- largely disordered Zr3Au/a-ZrO2, with 4.5 O/nm² at the interface: DFT-r2SCAN (remark: a learned potential made the glass; this method failed its lab check) effective work function 3.497 eV
- crystalline W3Pt/a-ZrO2, with 4.5 O/nm² at the interface: DFT-r2SCAN (remark: a learned potential made the glass; this method failed its lab check) effective work function 4.477 eV
- crystalline Cu3W/a-HfO2, with 4.5 O/nm² at the interface: DFT-r2SCAN (remark: a learned potential made the glass; this method failed its lab check) effective work function 4.699 eV
- largely disordered BeTa/a-ZrO2: DFT-r2SCAN (remark: a learned potential made the glass; this method failed its lab check) effective work function 3.651 eV
- Mg3Ti/a-HfSiO4: DFT-r2SCAN (remark: a learned potential made the glass; this method failed a lab check: effective work function on HfO₂) effective work function 3.736 eV
- crystalline HfTa/a-Al2O3, with 4.5 O/nm² at the interface: DFT-r2SCAN (remark: a learned potential made the glass; this method failed its lab check) effective work function 3.707 eV
- crystalline HfC on amorphous HfSiO4 with 2 O/nm² between them: DFT-r2SCAN (remark: a learned potential made the glass; this method failed its lab check) effective work function 5.350 eV
- crystalline Hf3Pd/a-Al2O3: DFT-r2SCAN (remark: a learned potential made the glass; this method failed its lab check) effective work function 3.833 eV
- crystalline AlRu/a-HfO2, with 7 O/nm² at the interface: DFT-r2SCAN (remark: a learned potential made the glass; this method failed its lab check) effective work function 4.225 eV
- crystalline Sc on amorphous Al2O3 with 4.5 O/nm² between them: DFT-r2SCAN (remark: a learned potential made the glass; this method failed its lab check) effective work function 3.105 eV
- largely disordered Al3Ru/a-Al2O3, with 7 O/nm² at the interface: DFT-r2SCAN (remark: a learned potential made the glass; this method failed its lab check) effective work function 3.565 eV
- CoMo/a-HfO2: DFT-r2SCAN (remark: a learned potential made the glass; this method failed a lab check: effective work function on HfO₂) effective work function 4.039 eV
- Sb3Hf/a-HfO2: DFT-r2SCAN (remark: a learned potential made the glass; this method failed a lab check: effective work function on HfO₂) effective work function 4.189 eV
- IrTa/a-HfO2: DFT-r2SCAN (remark: a learned potential made the glass; this method failed a lab check: effective work function on HfO₂) effective work function 3.976 eV
- crystalline W3ZrN4 on amorphous ZrO2: DFT-r2SCAN (remark: a learned potential made the glass; this method failed its lab check) effective work function 4.081 eV
- Y3Zr on amorphous ZrO2: DFT-r2SCAN (remark: a learned potential made the glass; this method failed a lab check: effective work function on HfO₂) effective work function 3.624 eV
- Ti3Al/a-Al2O3: DFT-r2SCAN (remark: a learned potential made the glass; this method failed a lab check: effective work function on HfO₂) effective work function 3.768 eV
- crystalline Zr3NbN4/a-ZrO2, with 4.5 O/nm² at the interface: DFT-r2SCAN (remark: a learned potential made the glass; this method failed its lab check) effective work function 4.217 eV
- crystalline ScTaN2/a-HfO2, with 7 O/nm² at the interface: DFT-r2SCAN (remark: a learned potential made the glass; this method failed its lab check) effective work function 4.632 eV
- Au3Ta/a-Al2O3: DFT-r2SCAN (remark: a learned potential made the glass; this method failed a lab check: effective work function on HfO₂) effective work function 4.521 eV
- crystalline Nb3YC4 on amorphous Al2O3 with 2 O/nm² between them: DFT-r2SCAN (remark: a learned potential made the glass; this method failed its lab check) effective work function 3.683 eV
- Ru3Be/a-ZrO2: DFT-r2SCAN (remark: a learned potential made the glass; this method failed a lab check: effective work function on HfO₂) effective work function 4.363 eV
- Au3Be/a-ZrO2: DFT-r2SCAN (remark: a learned potential made the glass; this method failed a lab check: effective work function on HfO₂) effective work function 4.134 eV
- W3Ta on amorphous Al2O3: DFT-r2SCAN (remark: a learned potential made the glass; this method failed a lab check: effective work function on HfO₂) effective work function 4.027 eV